hybrid DFT (HSE06) predicts that rhombohedral Ga₂Se₃ in R3̄ has a N(E) within ~0.2 eV of E_F of 0.057 states/eV per atom. HSE12s predicts that triclinic C₅H₄N₂O₃S₂ in P1̄ (at 0.5 GPa) has a theoretical bandgap of 3.0 eV. r2SCAN+rVV10 predicts that MoO₃-II (+4.5% shear strain between [100] and [010]) (remark: doubtful: two programs disagree under rev-vdW-DF2) has an electron effective mass m* of 1.08 mₑ. PET-OMAD-S (machine-learned potential) gives orthorhombic AgPS in Pnma (+1.5% shear strain between [010] and [100]) a strain-induced change in total energy of 0.124 meV per atom and a shear component of the stress tensor of 0.150 GPa.